DFT results

| formula | symmetry | system | method | remark | result |
|---|---|---|---|---|---|
| SnS-type SnGeTe2 monolayer, GeTe side up and SnTe side down | - | polar distortion along zigzag, clamped to the polar-phase lattice constants | LDA | not checked against measurements | energy referenced to the polar state 11.75 meV per 4-atom cell |
| isolated (0001)-oriented La2O3 film with 4 cation layers, taken from the hexagonal P-3m1 structure | - | indexed with a = 3.9 Å, b = 3.9 Å, c = 6.1 Å, (2×2) slab, each surface with 3 adsorbed HF per 53 Å² | PBEsol on r²SCAN+rVV10 geometries | not checked against measurements; the film left that phase as it relaxed, and what it became depends on the search; the phase may yet survive in DFT; sensitive to the arrangement of H | absolute value of the vacuum-level discontinuity across the film 0.00 eV |
| TiN(111) capped by a complete O layer occupying the sites the next N layer would take, one O in three bearing H | - | band of the symmetric Ti-O stretch of O bonded to three Ti (the lower in wavenumber of 2 such; 7 modes per cell), supercell cross-section 0.9 nm² | r²SCAN+rVV10 | such values missed their lab check in r2SCAN+rVV10; an idealized termination | harmonic band position averaged over modes with intensities as weights 538 cm^-1; ν̃_harm with H replaced by ²H 519 cm^-1 |
| gas-phase silylation reaction GeH4 + SiH2Cl2 → GeH3SiHCl2 + H2 | - | - | ωB97M-V//ωB97X-D3(BJ) | not checked against measurements | ΔH‡(298 K) relative to separated reactants on the singlet surface 265.7 kJ/mol |
| corundum (alumina) | - | nearest-neighbor N_O–Mg_Al pair, q = +3, S = 1/2, approximately C1 symmetry | r²SCAN on HSE06 geometries | - | total spin population on the Al atoms 0.03 electrons; total spin population on the Mg atoms 0.01 electrons; total spin population on the N atoms 0.64 electrons; total spin population on the O atoms 0.33 electrons |
| the reaction Al(C2H5)2(hfac)* → Al(C2H5)2* + hfac* on Al/Cu-terminated θ-CuAl2(101) | - | hfac: hexafluoroacetylacetonate | RPBE//rev-vdW-DF2 | the path may rise further; only an estimate, as no saddle converged; the reactant is unbound in this method, so this means little | intrinsic activation energy of the surface step, from the adsorbed reactant 1.06 eV |
| V-substituted SiGe (F-43m, 3.12% V occupancy on the Si site, 7.3×10²⁰ cm⁻³) | - | chemically ordered alloy, periodic neutral impurities, r2SCAN lattice of the undoped host, spin-orbit coupling neglected | LAK on r²SCAN geometries | not checked against measurements | doping-induced valence band edge shift (aligned at the host cores) -0.044 eV; band-unfolding weight of the VBM state 89 %; proportion of the VBM wavefunction residing on V 12 %; valence band edge spin splitting (minority minus majority) 0.145 eV; doping-induced conduction band edge shift (aligned at the host cores) 0.039 eV; remaining spectral weight at the bottom of the conduction band 80 % |
| amorphous In-Ga-Zn oxide (In:Ga:Zn = 3:1:2) | - | H atom (neighbours Zn at 1.75 Å (which has 3 O), Zn at 1.94 Å (4 O), Zn at 2.05 Å (4 O); nearest O at 2.58 and 2.76 Å) at an O vacancy holding one H (charge -1; as H on metal; the missing O was bonded to 1 In and 3 Zn; nearest metals Zn at 1.7 Å, Zn at 1.9 Å, In at 2.0 Å, Zn at 2.1 Å and Zn at 3.3 Å) | LAK on r²SCAN geometries | such values missed their lab check, which had only other elements; a learned potential made the glass; it may ionize in a larger cell; metals trap two of the electrons, and in HSE06 such forms are almost never as stable as charge +1 | ²H quadrupole coupling constant C_Q 0.043 MHz; asymmetry ηQ of the quadrupole coupling tensor 0.52 |
| Mg at the coherent Rh(111)/Ru(0001) interface | - | area per solute 0.75 nm², surface cell ratio 1:1, relative rotation 0°, residual Ru strain -0.6% / -0.6% | r2SCAN | not checked against measurements; an idealized interface, with no sites tried inside the Ru | solute segregation energy to the lowest-energy site from a substitutional site in bulk Rh (negative if bound) 0.01 eV |
| reaction SiH2Cl2* → SiHCl2* + H* on Si-terminated IrSi(011) (axes b < a < c) precovered with 4.4 PF3 per nm² | - | cell cross-section 1.57 nm^2 | harmonic transition-state theory on rev-vdW-DF2 | this method missed its lab check on clean surfaces' barriers | log₁₀ of the forward rate constant kf (s⁻¹) at 200 °C 4.8; log₁₀ of the forward rate constant kf (s⁻¹) at 300 °C 5.9; log₁₀ of the forward rate constant kf (s⁻¹) at 400 °C 6.7; log10 of the reverse reaction rate per site in s⁻¹ at unit coverages and 300 °C 5.4; log₁₀ of the reaction probability per gas-surface collision at 300 °C, without blocking by the layer -7.5 |
| gas-phase reaction Al(CH3CH(CH3)O)(CH3)2 + Si(OH)2(OSiH3)2 → Al(OSi(OH)(OSiH3)2)(CH3)2 + CH3CH(CH3)OH | - | second reactant: a molecular model of a geminal silanol; surface modeled: silica | collision-limit rate theory on PW6B95-D3(BJ)//ωB97X-D3(BJ) | not checked against measurements; no saddle was found, and the real rate may be far lower; the pair has a much lower bound form, so the molecule may stay on the site instead; the new group bends back onto the metal, which a surface may not allow | log10 k∞ at 100 °C (upper limit, k∞ in cm³ molecule⁻¹ s⁻¹) -9.6; log10 k∞ at 200 °C (upper limit, k∞ in cm³ molecule⁻¹ s⁻¹) -9.5; log10 k∞ at 300 °C (upper limit, k∞ in cm³ molecule⁻¹ s⁻¹) -9.5; log10 k∞ at 400 °C (upper limit, k∞ in cm³ molecule⁻¹ s⁻¹) -9.4 |
| bare anatase TiO2(101) surface | - | reaction Ti* + 2 Ga(CH3)3(g) → [2 Ga in Ti's place, with 2 CH3 adsorbed]* + Ti(CH3)4(g) at a top Ti atom (originally bonded to 5 O), 1.55 nm^2 surface supercell | rev-vdW-DF2//r²SCAN+rVV10 | not checked against measurements; a state may be metastable | ΔE_rxn of the conversion 2.53 eV |
| wurtzite AlN | P63mc | C on Al's site, charge 0, Cs symmetry, local vibrational mode: the 2nd highest of 3 | r2SCAN | - | proportion of the vibrational mode's kinetic energy localised on the carbon of the defect 0.63; fraction of the mode's kinetic energy on an N atom 1.50 Å from the defect's C (larger fraction of 2 such atoms) 0.10; fraction of the mode's kinetic energy on an N atom 1.50 Å from the defect's C (smaller fraction of 2 such atoms) 0.09; fraction of the mode's kinetic energy on one N atom 1.49 Å from the defect C atom 0.06; tilt of the defect C atom's oscillation direction away from the c-axis 82 ° |
| Si(111), with one Cl on each top Si atom | - | one impact of a neutral 50 eV Ar atom, incident along the normal, aimed at a point 0.1 Å from the highest Si atom, on a line that passes 0.10 Å from Cl 2.1 Å above the top and 0.10 Å from Si at the top, slab at 0 K, at the moment of the greatest force on the projectile | r²SCAN molecular dynamics | one trajectory, not a mean | force on the incident particle 79.8 eV/Å; distance from the impinging particle to its closest chlorine neighbor 1.34 Å; E_kin of the projectile 12.19 eV |
| monoclinic zirconia | - | nearest-neighbor Si_Zr–Ge_Zr pair, charge -1, spin 1/2, about C1 symmetry, nucleus: Ge with 3 O at 1.82 to 1.87 Å, part of the defect and with the most spin | r²SCAN on HSE06 geometries | this charge is never the stable one; the isotropic part lacks core polarization | a_iso(⁷³Ge) -966 MHz; ⁷³Ge axial hyperfine parameter b (defined by A∥ = a + 2b) -15.1 MHz |
| ligand redistribution WH2Cl4(g) + SiH4(g) → WH3Cl3(g) + SiH3Cl(g) | - | - | transition-state theory with Eckart tunneling on PW6B95-D3(BJ)//ωB97X-D3(BJ) | not checked against measurements; a lower saddle may exist | log₁₀[k∞(100 °C)/(cm³ molec⁻¹ s⁻¹)] -17.8; log₁₀[k∞(200 °C)/(cm³ molec⁻¹ s⁻¹)] -17.0; log₁₀[k∞(300 °C)/(cm³ molec⁻¹ s⁻¹)] -16.5; log₁₀[k∞(400 °C)/(cm³ molec⁻¹ s⁻¹)] -16.0 |
| amorphous phase of In-Ga-Zn-O with 3:2:1 cation stoichiometry | - | Zn atom (bonded to 5 O; 3.72 Å from the defect) at an O vacancy holding one H (charge -1; as H on metal; the missing O was bonded to 2 In, 1 Ga and 1 Zn; nearest metals Ga at 1.6 Å, In at 2.1 Å, In at 2.2 Å, Zn at 2.9 Å and Zn at 3.0 Å) | LAK on r²SCAN geometries | such values missed their lab check; a learned potential made the glass; it may ionize in a larger cell; metals trap two of the electrons, and in HSE06 such forms are almost never as stable as charge +1 | C_Q(⁶⁷Zn) 6.8 MHz |
| reaction Rh(acac)(cod)* → Rh(cyclo[CH2CH2CHCHCH2CHCHCH])(acac)* + H* on Rh(211) precovered with 5.6 CH3 per nm² | - | 1.78 nm² cell, acac: acetylacetonate, cod: 1,5-cyclooctadiene | r²SCAN+rVV10//rev-vdW-DF2 | the same calculation in rev-vdW-DF2 missed its lab check on clean surfaces' barriers; the clean surface was searched harder than the layer; the slab's lower magnetic state isn't used; it binds differently on the clean surface | TS energy shift, covered minus clean surface, gas-referenced 3.32 eV |
| Ga2O3 with an amorphous structure | - | Ga atom (neighbours O at 1.86, 1.87, 1.90, 1.91 and 2.22 Å; nearest metal Ga at 2.86 Å; 3.27 Å from the defect) at an O vacancy (charge +2; the missing O was bonded to 3 Ga; nearest metals Ga at 1.8 Å, Ga at 2.1 Å, Ga at 2.4 Å, Ga at 2.8 Å and Ga at 3.3 Å) | LAK on r²SCAN geometries | such values missed their lab check; a learned potential made the glass; the structure isn't a minimum in HSE06; includes a lasting rearrangement of the glass | C_Q(⁷¹Ga) 15.4 MHz; asymmetry ηQ of the quadrupole coupling tensor 0.22 |
| 4-atom Mn cluster on the bare RuO2(110) surface | - | lowest-energy structure found, unreacted with the surface | RPBE | the same calculation in r2SCAN+rVV10 missed its lab check; rests on an intact structure that is metastable against reacting with the surface; the slab's magnetism may be an artefact | energy gain per atom on clustering of isolated adatoms (positive if clustering is favorable) -0.12 eV; energy required to detach a single atom from the cluster onto the bare surface as an isolated adatom -0.11 eV; per-atom atomisation energy of the adsorbed cluster into gas-phase atoms, leaving the clean slab 3.04 eV; splitting energy into 2-atom + 2-atom adsorbed clusters 0.21 eV |
| H interstitial in 1:1:1 (In:Ga:Mg) amorphous In-Ga-Mg oxide | - | - | HISS | a learned potential made the glass; leaves out levels buried in the valence band | σ of the occupied KS level of H over sites, charge -1 0.26 eV |
| atomic N/Cu(110), clean surface | - | coverage of 0.93 nm⁻² | RPBE | the same calculation in r2SCAN+rVV10 missed its lab check | adsorption energy, defined as E(adsorbate/surface) − E(surface) − E(free adsorbate) -3.69 eV; E_ads (vs. ½ N2) 1.38 eV |
| Mg2Pd | Fd-3m, No. 227 | DFT-r2SCAN optimised crystal structure | r²SCAN+SOC + Boltzmann transport with a constant mean free path | not checked against measurements | orbital contribution to the transverse MR ratio (3-axis avg., B·λ = 100 T·nm) 11 %; orbital contribution to the transverse MR ratio (3-axis avg., B·λ = 1000 T·nm) 180 %; three-axis-averaged longitudinal orbital magnetoresistance at Bλ = 100 T·nm 5.4 %; three-axis-averaged longitudinal orbital magnetoresistance at Bλ = 1000 T·nm 50 % |
| layered hexagonal phase of Al0.75Sc0.25N with silicon on 6.25% of the cation sites and a compensating cation-vacancy concentration of 2.08% of those sites, constrained to stay flat | - | epitaxially strained to the (0001) plane of the wurtzite phase at -2% biaxial strain, single Al32Sc12Si3N48 SQS | r²SCAN+rVV10 | not checked against measurements | a-axis lattice parameter 3.148 Å; cell length c 4.627 Å |